{"formula": "MgAg2SiS4", "sg": "I-42m", "xc": "DFT-r2SCAN", "lattice constant a [Å]": 5.468, "lattice constant c [Å]": 11.60}
{"formula": "Ba2Sr2Sb2O", "sg": "#139", "xc": "DFT-r2SCAN", "lattice constant a [Å]": 5.089, "lattice constant c [Å]": 18.01}
{"formula": "spinel Mg2VO4", "case": "vanadium-site Mn, substituted fraction x = 1/4", "xc": "DFT-PBEsol", "lattice constant a [Å]": 8.356, "mean distance from the doped site to its 4 nearest neighbours [Å]": 1.941, "change in volume per atom [%]": 1.028}
{"formula": "L21 TiCu2Al", "case": "Ti-site Mn, substituted fraction x = 1/8", "xc": "DFT-r2SCAN", "lattice constant a [Å]": 5.976, "mean distance from the doped site to its 8 nearest neighbours [Å]": 2.577, "change in volume per atom [%]": -0.234}